First-principles data

PBEsol predicts that RbKBrI (P4/mmm) (+1.6% biaxial strain in the (110) plane) has an out-of-plane strain normal to (110) of -0.373 %.

r²SCAN predicts that Ti$_2$VPtN (titanium vanadium platinum nitride) (P4/mmm) (-1.5% biaxial strain in the (110) plane) has an out-of-plane strain normal to (110) of 1.135 %.

r²SCAN gives Ag5Li3 (P4/mmm) (+0.5% biaxial strain in the (110) plane) an out-of-plane strain normal to (110) of -0.358 %.

r²SCAN gives the Zr-Pd-Cu compound ZrPd$_2$Cu (I4/mmm) (-3% biaxial strain in the (110) plane) an out-of-plane strain normal to (110) of 2.742 %.

r²SCAN predicts that Ti$_2$Zr$_2$O (titanium zirconium oxide) (P4/mmm) (-1.6% biaxial strain in the (110) plane) has an out-of-plane strain normal to (110) of 1.402 %.

r²SCAN gives rutile-type ruthenium dioxide (+0.5% biaxial strain in the (110) plane) an out-of-plane strain normal to (110) of -0.244 %.

r²SCAN predicts that Cu3AsSe4 (I-42m) (+1.5% biaxial strain in the (110) plane) has an out-of-plane strain normal to (110) of -1.306 %.

r²SCAN gives Ba$_3$Sc$_2$Cu$_2$O$_5$S$_2$ (I4/mmm) (+0.5% biaxial strain in the (110) plane) an out-of-plane strain normal to (110) of -0.309 %.